DFT results

Calculations on an ordered monolayer of the thiol C11H24S (R-SH → RS* + ½ H2, R = undecyl) on bare RuAl(110) (3.19 molecules per nm², 2 per cell) with BEEF-vdW on rev-vdW-DF2 geometries (remark: this kind of calculation missed its lab check; r2SCAN+rVV10's magnetism here may be an artefact; such changes were mostly too negative) yield a work function difference (coated minus uncoated) of -0.94 eV. With rev-vdW-DF2, we obtain for an ordered monolayer of the phosphonic acid C6H6F9O3P (R-PO(OH)2 → RPO3H* + ½ H2, R = 1H,1H,2H,2H-perfluorohexyl) on clean tantalum (110) surface (coverage 3.26 molecules nm⁻², 1 per surface cell) (remark: this kind of calculation missed its lab check; such changes were mostly too negative) a work function difference (coated minus uncoated) of -2.22 eV. Calculations on an ordered monolayer of the carboxylic acid C13H10O2 (R-COOH → RCOO* + ½ H2, R = biphenyl-4-yl) on bare Al(111) (4.15 molecules per nm², 2 per cell) with rev-vdW-DF2 (remark: this kind of calculation missed its lab check; such changes were mostly too negative; a thicker slab binds a little more weakly) yield a work function difference (coated minus uncoated) of -1.44 eV. With BEEF-vdW on rev-vdW-DF2 geometries, we obtain for an ordered monolayer of the alcohol C10H5F17O (R-OH → RO* + ½ H2, R = 1H,1H,2H,2H-perfluorodecyl) on clean ruthenium (0001) surface (coverage 2.27 molecules nm⁻², 1 per surface cell) (remark: this kind of calculation missed its lab check; such changes were mostly too negative) a work function difference (coated minus uncoated) of 0.06 eV. With r2SCAN+rVV10 on rev-vdW-DF2 geometries, we obtain for an ordered monolayer of the phosphonic acid C10H6F17O3P (R-PO(OH)2 → RPO3* + H2, R = 1H,1H,2H,2H-perfluorodecyl) on clean silver (111) surface (coverage 3.47 molecules nm⁻², 1 per surface cell) (remark: this kind of calculation missed its lab check; such changes were mostly too negative) a work function difference (coated minus uncoated) of 2.29 eV. With optB88-vdW on rev-vdW-DF2 geometries, we obtain for an ordered monolayer of the phosphonic acid C12H11O3P (R-PO(OH)2 → RPO3H* + ½ H2, R = biphenyl-4-yl) on clean gold (111) surface (coverage 3.43 molecules nm⁻², 1 per surface cell) (remark: this kind of calculation missed its lab check; such changes were mostly too negative; noisy by about 0.05 eV; without the herringbone reconstruction) a work function difference (coated minus uncoated) of -0.83 eV. Calculations on an ordered monolayer of C6H6O (R-OH → RO* + H*, R = phenyl, H* on a surface anion) on clean wurtzite ZnO(10-10) (coverage 2.39 molecules nm⁻², 2 per surface cell) with BEEF-vdW on rev-vdW-DF2 geometries (remark: this kind of calculation missed its lab check; such changes were mostly too negative) yield a vacuum level shift ΔE$_{vac}$ on coating, excluding band bending of -0.51 eV. Calculations on an ordered monolayer of the amine C10H6F17N (R-NH2 → RNH2*, R = 1H,1H,2H,2H-perfluorodecyl) on clean rhenium (0001) surface (coverage 3.81 molecules nm⁻², 1 per surface cell) with BEEF-vdW on rev-vdW-DF2 geometries (remark: this kind of calculation missed its lab check; such changes were mostly too negative) yield a work function difference (coated minus uncoated) of -1.37 eV. Calculations on an ordered monolayer of the carboxylic acid C3H6O2 (R-COOH → RCOO* + ½ H2, R = ethyl) on bare Ni(111) (4.81 molecules per nm², 1 per cell) with r2SCAN+rVV10 on rev-vdW-DF2 geometries (remark: this kind of calculation missed its lab check; such changes were mostly too negative) yield a work function difference (coated minus uncoated) of -1.41 eV. With rev-vdW-DF2, we obtain for an ordered monolayer of the amine C12H27N (R-NH2 → RNH2*, R = dodecyl) on bare rutile SnO$_{2}$(110) (coverage 4.66 molecules nm⁻², 2 per surface cell) (remark: this kind of calculation missed its lab check; sensitive to the slab's thickness; such changes were mostly too negative; not every molecule is bonded to the surface) a vacuum level shift ΔE$_{vac}$ on coating, excluding band bending of -2.37 eV. Calculations on an ordered monolayer of the alcohol C4H10O (R-OH → RO* + H*, R = butyl, H* on a surface anion) on pristine GaN(10-10) (coverage 4.06 molecules nm⁻², 2 per surface cell) with BEEF-vdW on rev-vdW-DF2 geometries (remark: this kind of calculation missed its lab check; such changes were mostly too negative) yield a vacuum level shift ΔE$_{vac}$ on coating, excluding band bending of -0.24 eV. With r2SCAN+rVV10 on rev-vdW-DF2 geometries, we obtain for an ordered monolayer of the amine C6H7N (R-NH2 → RNH2*, R = phenyl) on bare α-Al2O3(1-102) (2.74 molecules per nm², 2 per cell) (remark: this kind of calculation missed its lab check; such changes were mostly too negative) a vacuum level shift ΔE$_{vac}$ on coating, excluding band bending of -1.53 eV. With BEEF-vdW on rev-vdW-DF2 geometries, we obtain for an ordered monolayer of the phosphonic acid C12H24F3O3P (R-PO(OH)2 → RPO3H* + ½ H2, R = 12,12,12-trifluorododecyl) on clean platinum (111) surface (coverage 5 molecules nm⁻², 1 per surface cell) (remark: this kind of calculation missed its lab check; such changes were mostly too negative; includes a rearrangement of the surface) a work function difference (coated minus uncoated) of -0.24 eV. With r2SCAN+rVV10 on rev-vdW-DF2 geometries, we obtain for an ordered monolayer of the thiol C11H22S (R-SH → RS* + ½ H2, R = undec-10-enyl) on bare NiAl(110) (4.33 molecules per nm², 1 per cell) (remark: this kind of calculation missed its lab check; such changes were mostly too negative) a work function difference (coated minus uncoated) of -1.07 eV. Calculations on an ordered monolayer of the thiol C12H10S (R-SH → RS* + H*, R = biphenyl-4-yl, H* on a surface anion) on pristine AlN(10-10) (coverage 2.59 molecules nm⁻², 2 per surface cell) with rev-vdW-DF2 (remark: this kind of calculation missed its lab check; such changes were mostly too negative) yield a vacuum level shift ΔE$_{vac}$ on coating, excluding band bending of -0.50 eV. Calculations on an ordered monolayer of the carboxylic acid C3H6O2 (R-COOH → RCOO* + ½ H2, R = ethyl) on clean tungsten (110) surface (coverage 3.54 molecules nm⁻², 1 per surface cell) with optB88-vdW on rev-vdW-DF2 geometries (remark: this kind of calculation missed its lab check; such changes were mostly too negative; noisy by about 0.05 eV; a carboxylate has bent over, and binds through its carbon too) yield a work function difference (coated minus uncoated) of -1.04 eV. Calculations on an ordered monolayer of the carboxylic acid C5H10O2 (R-COOH → RCOO* + H*, R = butyl, H* on a surface anion) on bare rutile GeO$_{2}$(110) (coverage 4.2 molecules nm⁻², 3 per surface cell) with rev-vdW-DF2 (remark: this kind of calculation missed its lab check; sensitive to the slab's thickness; such changes were mostly too negative; protons moved, so the layer isn't quite the equation's product) yield a vacuum level shift ΔE$_{vac}$ on coating, excluding band bending of -2.53 eV. Calculations on an ordered monolayer of the silanetriol C4H12O3Si (O-H* + R-Si(OH)3 → O-Si(OH)2R* + H2O, R = butyl) on hydroxylated (-111) surface of monoclinic ZrO$_{2}$, with 4.5 bridging OH per square nanometre (coverage 2.25 molecules nm⁻², 1 per surface cell) with rev-vdW-DF2 (remark: this kind of calculation missed its lab check; such changes were mostly too negative; the silanes aren't cross-linked; protons moved, so the layer isn't quite the equation's product; includes a rearrangement of the surface) yield a vacuum level shift ΔE$_{vac}$ on coating, excluding band bending of -0.70 eV. With rev-vdW-DF2, we obtain for an ordered monolayer of the carboxylic acid C13H23F3O2 (R-COOH → RCOO* + ½ H2, R = 12,12,12-trifluorododecyl) on clean cobalt (0001) surface (coverage 3.81 molecules nm⁻², 1 per surface cell) (remark: this kind of calculation missed its lab check; such changes were mostly too negative) a work function difference (coated minus uncoated) of -0.56 eV. Calculations on an ordered monolayer of the sulfonic acid C6H6O3S (R-SO3H → RSO3* + ½ H2, R = phenyl) on clean molybdenum (110) surface (coverage 3.58 molecules nm⁻², 1 per surface cell) with rev-vdW-DF2 (remark: this kind of calculation missed its lab check; such changes were mostly too negative) yield a work function difference (coated minus uncoated) of -2.76 eV. With r2SCAN+rVV10 on rev-vdW-DF2 geometries, we obtain for an ordered monolayer of the carboxylic acid C7H6O2 (R-COOH → RCOO* + H*, R = phenyl, H* on a surface anion) on bare tetragonal SrTiO3(001), SrO-ended (coverage 4.95 molecules nm⁻², 3 per surface cell) (remark: this kind of calculation missed its lab check; such changes were mostly too negative) a vacuum level shift ΔE$_{vac}$ on coating, excluding band bending of 1.80 eV. With rev-vdW-DF2, we obtain for an ordered monolayer of the phosphonic acid C12H27O3P (R-PO(OH)2 → RPO3H* + H*, R = dodecyl, H* on a surface anion) on pristine MgO(100) (coverage 3.79 molecules nm⁻², 1 per surface cell) (remark: this kind of calculation missed its lab check; such changes were mostly too negative) a vacuum level shift ΔE$_{vac}$ on coating, excluding band bending of 0.97 eV. Calculations on an ordered monolayer of the amine C10H6F17N (R-NH2 → RNH2*, R = 1H,1H,2H,2H-perfluorodecyl) on clean palladium (111) surface (coverage 3.81 molecules nm⁻², 1 per surface cell) with r2SCAN+rVV10 on rev-vdW-DF2 geometries (remark: this kind of calculation missed its lab check; r2SCAN+rVV10's magnetism here may be an artefact; such changes were mostly too negative) yield a work function difference (coated minus uncoated) of -1.67 eV. Calculations on an ordered monolayer of the phosphonic acid C6H7O3P (R-PO(OH)2 → RPO3H* + ½ H2, R = phenyl) on bare Ir(111) (5.24 molecules per nm², 2 per cell) with BEEF-vdW on rev-vdW-DF2 geometries (remark: this kind of calculation missed its lab check; such changes were mostly too negative) yield a work function difference (coated minus uncoated) of -3.00 eV.